The (001) surface of Y3Cu4Si2 in C2/m (7.7 Å film) was studied in DFT-r2SCAN, where its vacuum work function equals 3.58 eV.
Nb<sub>Ta</sub> in trirutile Ta<sub>2</sub>VO<sub>6</sub> (1 out of 8) was studied in DFT-PBEsol (remark: not the ground state; doubtful: the moment doesn't fit the electron count, so bands are partly filled on this k-mesh), where its net spin magnetic moment per cell equals 11.5 Bohr magnetons and its maximum site-projected spin moment equals 1.907 Bohr magnetons.
Within PBEsol+DMFT, Nb<sub>Si</sub> in wurtz-stannite Cu<sub>2</sub>HgSiS<sub>4</sub> (1 out of 4) is found to have a largest long-lived d-shell local moment in the paramagnetic state of 0.743 Bohr magnetons and a maximum equal-time d-shell moment of 1.746 Bohr magnetons.
Within DFT-PBEsol, C<sub>i</sub><sup>×</sup> in FeNi<sub>14</sub>Si in P4/mmm, No. 123 (simulation box of 32 atoms) is found to have an average DOS within approximately ±0.4 eV of the Fermi level of 1.202 states/eV per atom, a DOS spin polarization near E<sub>F</sub> of -34.91 %, a net spin magnetic moment per cell of 14.88 Bohr magnetons and a maximum site-projected spin moment of 2.687 Bohr magnetons.
The (100) surface of Rh4Ni in I4/m (8.8 Å film) was studied in DFT-HSE06, where its average DOS within approximately ±0.2 eV of the Fermi level equals 0.955 states/eV per atom.
CoNi<sub>2</sub>Cu in P4/mmm, No. 123 was studied in DFT-PBEsol, where its V/N equals 10.6 A^3/atom.
Within PET-OMAD-S (machine-learned potential), In<sub>Cd</sub> (site 4 of 7) in Cd<sub>7</sub>S<sub>6</sub>Se in P1, No. 1 (1 out of 14) is found to have a substitution energy of 0.41 eV.
Ca<sub>2</sub>Ag in Pnma, No. 62 was studied in DFT-PBEsol, where its lowest zone-centre optic mode frequency (negative when imaginary) equals 30.25 cm⁻¹.